Simulation summary

Q: What does B2GP-PLYP-D3(BJ)//ωB97X-D3(BJ) give for the gas-phase ion-pair formation e⁻ + FeBr(CO)3 → FeBr(CO)2⁻ + CO⁺ + e⁻ (remark: not checked against measurements; the double hybrid and the other functionals disagree; a ground state's spin is unsure)?
A: The thermodynamic energy threshold E_thr at 0 K is 13.55 eV.